Simulation summary

Zr3WN6 [Cmc2_1, orthorhombic], V_{W}^{×} center, 40-atom cell
functional: optB88-vdW
computed maximum gap around the Fermi energy: 0.985 eV
computed HOMO-LUMO energy gap ΔEHL: 0.985 eV